Computed values

| Compound | Symmetry | Case | Functional | Computed E$_g$^dir [eV] |
|---|---|---|---|---|
| BaHfP2O8 | P-3m1 | -0.75% biaxial strain in the (0001) plane | revPBE0 | 7.209 |
| M-type LuTaO4 | C2/c | -1% uniaxial strain along [001] | hybrid DFT (HSE06) | 5.890 |